First-principles data

[scalar-relativistic r2SCAN] two-atom system of uncharged Fe and I in free space, Φ = V/VC, with VC the bare-nucleus Coulomb repulsion, lowest electronic state found (remark: not checked against measurements): interatomic screening function at 2.2 Å separation = -0.000284
[r2SCAN+rVV10] amorphous Si₃N₄ with 4.3×10¹⁴ cm⁻² NH₂ and 4.3×10¹⁴ cm⁻² NH, RuO4 adsorbed on a full inhibitor layer of butanoic acid (bound by nPrCOOH + NH2* → C4H7O2* + NH3; 4.3 per nm²), less one molecule per cell,, 1.16 nm² supercell (remark: one patch of a glass that a learned potential made; the slab has a lower form): minimum O(molecule)–H(inhibitor) distance = 2.32 Å, Ru height of the precursor above the pristine layer's top heavy atom = -0.9 Å, total Bader charge of the adsorbed molecule = -0.20 e
[RPBE//rev-vdW-DF2] reaction Al(CH₃)₂Cl₂* → Al(CH₃)Cl₂* + CH₃* on Al-terminated γ-TiAl(110) (remark: no saddle was found on the path): barrier along the proposed path, relative to the adsorbed reactant = 0.85 eV
[B2GP-PLYP-D3(BJ)//ωB97X-D3(BJ)] gas-phase dissociative ionization e⁻ + Al(C5Me5)Me2 → Al(C5Me5)Me⁺ + CH3 + 2 e⁻ (remark: not checked against measurements): 0 K thermochemical threshold energy = 7.77 eV
[HSE06 on r2SCAN geometries] amorphous 5:1:3 indium-gallium-zinc oxide, O atom (bonded to 3 In and 1 Ga at 1.88 to 2.41 Å), defect-free quenched configuration #1 (remark: such values missed their lab check; a learned potential made the glass): NQCC C_Q for ¹⁷O = 3.64 MHz
[LAK on r2SCAN geometries] amorphous 4:2:3 indium-gallium-zinc oxide, In atom (bonded to 5 O; 3.87 Å from the defect) at an O vacancy (charge 0; the missing O was bonded to 4 In; nearest metals In at 2.2 Å, In at 2.2 Å, In at 2.4 Å, In at 2.4 Å and In at 3.1 Å) (remark: such values missed their lab check, which had only other elements; a learned potential made the glass): indium-115 quadrupolar coupling C_Q = 254 MHz
[r2SCAN+rVV10//rev-vdW-DF2] surface reaction cyclo[CH₂CH₂CH₂CH₂CH₂CH₂](ads) → cyclo[CH₂CH₂CH₂CH₂CH₂CH](ads) + H(ads) on Rh(211) (remark: not checked against measurements; the slab's lower magnetic state isn't used): reaction energy at infinite separation of the adsorbed species = -0.30 eV
[scalar-relativistic LDA] an isolated pair of neutral Sn and Ir atoms, lowest electronic state found, relative to the separate atoms (remark: not checked against measurements): pair potential V(r) at r = 0.4 Å = 8377.7 eV, pair potential V(r) at r = 0.45 Å = 5814.2 eV, pair potential V(r) at r = 0.5 Å = 4168.4 eV, pair potential V(r) at r = 0.6 Å = 2295.9 eV, pair potential V(r) at r = 0.7 Å = 1315.0 eV, pair potential V(r) at r = 0.8 Å = 772.9 eV
[r2SCAN molecular dynamics] pristine copper (111) surface, one impact of a neutral 25 eV H atom, normally incident on a substrate at 0 K, aimed 0.1 Å off the outermost copper atom, along a line 0.10 Å from top-layer copper and 1.36 Å from copper 2.1 Å beneath the top, depths from the outermost substrate atom, negative on the vacuum side (remark: the pseudopotentials make the closest collision's repulsion too high; one trajectory, not a mean; leaves out the loss to the electrons, which may be larger): depth of the projectile at t = 5.3 fs = -1.62 Å, depth of the projectile at t = 6.2 fs = -2.21 Å
[PBEsol ΔSCF on r2SCAN+rVV10 geometries] α-cristobalite SiO₂(101) surface with 4.9 single silanol groups per nm², C atom (in C4H11O3Si; bonded to 3 H and C; one of 2 alike) of the adsorbed product of the step O-Si(OEt)3* + H2O → O-Si(OH)(OEt)2* + EtOH (earlier: Si(OEt)4 binds at O-H and loses OEt as EtOH), areal coverage of 0.61 per square nanometer (remark: its lab check passed, but had no case like this; the product may have lower forms): C 1s binding energy (referenced to the vacuum level of the adsorbate-free surface, calibrated to one measured line) = 290.18 eV
[PBE0-D3(BJ)/SMD//B3LYP-D4 with no outer waters] aqueous-phase cathodic half-reaction [Ce(OH)₃(H₂O)₄]⁺ + H⁺ + e⁻ → [Ce(OH)₂(H₂O)₅]⁺ (remark: the same calculation in ωB97M-V/SMD missed its lab check; the method's mean absolute error on like measurements is 0.38 V): standard reduction potential on the SHE scale = 1.23 V
[dielectric-dependent range-separated hybrid r2SCAN] Cu on Ga's site in free-standing monolayer GaS (remark: the defect holds the carrier little better than the perfect sheet does; such values missed their lab check): double donor level (+1/+2) above Ev = -0.37 eV, double donor level (+1/+2) below Ec = 4.66 eV, Fermi-level position of the +2/+1 charge-state transition, with the vacuum level as zero = -7.70 eV
[DLPNO-CCSD(T)/CBS//B3LYP-D4 plus ωB97M-V/SMD solvation] reaction CH₃COOH + Si(CH₃)₃(OSiH₃) → Si(CH₃)₃(OC(O)(CH₃)) + SiH₃(OH) in aqueous solution, 1 M undissociated species in pure water, implicit solvent only (remark: checked against only a few measurements): reaction Gibbs energy ΔrG at 25 °C = 19.9 kJ mol⁻¹
[RPBE//rev-vdW-DF2] the reaction AlH(CH3CH(CH3)O)* → Al(CH3CH(CH3)O)* + H* on Al-terminated Al3Ti(110): forward activation barrier from the adsorbed reactant = 0.68 eV
[HSE06 hybrid DFT] an O vacancy in a stack of amorphous Ta2O5 between TiN(001) electrodes with 5.2 more O per nm², 8.4 Å from the electrode's outer plane at interface 2, in the amorphous Ta2O5, at a site bonded to 3 Ta, 8.6×10¹³ per cm² (remark: one site in one model; includes a wider rearrangement of the stack; a lone defect's would differ; not checked against measurements): ΔEf at the gate-electrode Fermi level, O₂ molecules as reference = 2.63 eV, E(O in the electrode on an inner N site, that N displaced towards or into the interface) − E(O at this site) = 2.86 eV, oxygen scavenging energy of this site, with the O filling an existing N vacancy of the electrode (negative = favorable) = -1.64 eV, reaction energy for moving this site's oxygen atom to the nearer interface (negative = exothermic) = -0.11 eV
[DFT (PBEsol)] calcium disilicide (CaSi₂) in R3̄m, interstitial Ca (Caᵢ) (remark: not checked against measurements): E_f,eff (300 °C, stoichiometric composition) = 3.61 eV
[DFT-LDA] h-BN-like bulk AlN (layers kept flat) with 8.33 cat.% Y overall and alternating Y-containing and Y-free basal planes, Al₄₄Y₄N₄₈ cell at its equilibrium lattice parameters (remark: not checked against measurements): E − Ewz = 210.7 meV per formula unit
[HSE06 ΔSCF on r2SCAN+rVV10 geometries] bare alpha-Al₂O₃ (0001), surface Al atom (bonded to 3 O, and to O of the adsorbate; 0.4 Å above the adsorbate-free surface's top heavy atom) beside reacted CF3COOH (split into C2F3O2 (on Al) and H (on O)), areal coverage of 0.73 per square nanometer (remark: its lab check passed, but had no case like this; other products may be lower): binding energy offset of the aluminum 2p3/2 photoemission peak from the substrate's own peak = -0.13 eV
[PBEsol on HSE06 geometries] c-silicon, substitutional Zn dopant complexed with a F interstitial defect (Zn_Si–Fᵢ), charge +1, spin 1, about Cs symmetry, nucleus: Zn with 1 F at 2.09 Å and 3 Si at 2.42 to 2.44 Å, part of the defect, 2.44 Å from the atom with the most spin (remark: the ground state is unsure; not fully relaxed; sensitive to the k-mesh; the isotropic part lacks core polarization): a_iso(⁶⁷Zn) = -8.70 MHz, Zn-67 anisotropic HFCC A_dip (A∥ = A_iso + 2A_dip) = -4.06 MHz
[B3LYP-D4/C-PCM] third transition state in the aqueous cleavage of the Ge-N bond of Ge(OH)3-NHGe(OH)3 (a cluster model of the oxidised surface of a nitride of Ge) by HF, 3 further explicit waters, etchant at 1 mol/L, associative path; at this point: Ge-N breaks: length of the Ge–N bond to the leaving group = 3.063 Å, imaginary frequency magnitude = 64 cm-1
[HSE06 on r2SCAN geometries] am-InGaZnO₄, O atom (bonded to 2 Ga and 1 Zn; 3.54 Å from the defect) at an O vacancy (charge 0; the missing O was bonded to 1 In and 3 Zn; nearest metals Zn at 1.6 Å, Zn at 1.8 Å, In at 1.9 Å, Zn at 2.5 Å and Ga at 3.3 Å) (remark: such values missed their lab check; a learned potential made the glass): NQCC C_Q for ¹⁷O = 5.11 MHz
[HSE06 hybrid DFT] polar o-Hf₀.₅Zr₀.₅O₂ with 18.8% of the cations replaced by Cr and 4.69% of the O sites left vacant as compensation, stress-free, one Hf₁₃Zr₁₃Cr₆O₆₁ SQS, monodomain, 1 = long axis, 3 = polarization direction with fluorite as the nonpolar reference (remark: not checked against measurements): C11 = 230 GPa, C22 = 353 GPa, C33 = 312 GPa, C23 = 101 GPa, C13 = 45 GPa, C12 = 103 GPa
[PBEsol on rescaled r2SCAN geometries] ruthenium monosilicide (RuSi) in Pm3̄m, suspended (110)-oriented film, 1.24 nm in thickness,, 6 monolayers: electronic density of states at the Fermi energy, N(EF) = 0.266 states/(eV atom)
[PBEsol (partly with r2SCAN force constants) + T-matrix and Boltzmann transport] zinc-blende aluminum phosphide, B atom occupying an Al lattice site (B_Al), neutral defects, 1 × 10²⁰ cm⁻³, 300 K, RTA (remark: the same calculation in r2SCAN missed its lab check): phonon frequency at 50% cumulative lattice thermal conductivity = 2.2 THz, phonon MFP at 50% thermal conductivity accumulation = 390 nm